DFT results

r2SCAN run on tetragonal ordered PtSe0.2S0.8 (P42/m, tetragonal), (110) facet finished: surface energy = 1.2 J/m2
r2SCAN run on monoclinic Cr2MoNd3B12 (C2/m, monoclinic), (112) facet finished: surface energy = 2.5 J/m2
r2SCAN run on Lu5Zr3Co16 (P-43m), (100) surface finished: surface energy = 2.0 J/m2
r²SCAN+rVV10 run on tetragonal zinc cyanamide (I-4m2, tetragonal), (100) facet finished: surface energy = 0.7 J/m2
r2SCAN run on tetragonal Pd3LiH4 (I4/mmm, tetragonal), (112) facet finished: surface energy = 0.6 J/m2
r²SCAN+rVV10 run on cubic SbTe (Fm-3m, cubic), (331) facet finished: surface energy = 0.2 J/m2
r²SCAN+rVV10 run on monoclinic Au3Ag3Ge10P12 (C2, monoclinic), (11-1) facet (remark: may be polar) finished: surface energy = 1.0 J/m2
r2SCAN run on cubic NbK2SbO6 (Fm-3m, cubic), (210) facet finished: surface energy = 1.2 J/m2
r2SCAN run on orthorhombic RuReP (Pnma, orthorhombic), (112) facet finished: surface energy = 2.3 J/m2
r2SCAN run on CdZnAs4 (P21/c), (210) surface finished: surface energy = 0.5 J/m2
r2SCAN run on PdPt4S5 (P42/m), (111) surface finished: surface energy = 1.1 J/m2
r²SCAN+rVV10 run on hexagonal lithium telluride (P63/mmc, hexagonal), (10-13) facet (remark: perhaps lowered by a distortion) finished: surface energy = 0.4 J/m2
r2SCAN run on GeSi9C10 (P3m1), (11-21) surface (remark: may be polar) finished: surface energy = 3.2 J/m2
r²SCAN+rVV10 run on Sr2NbO4 (I4/mmm), (001) surface finished: surface energy = 1.0 J/m2
r2SCAN run on hexagonal MoTaAs2 (P-6m2, hexagonal), (10-12) facet finished: surface energy = 1.7 J/m2
r2SCAN run on tetragonal SnAl2ZnN4 (P-42m, tetragonal), (101) facet finished: surface energy = 2.9 J/m2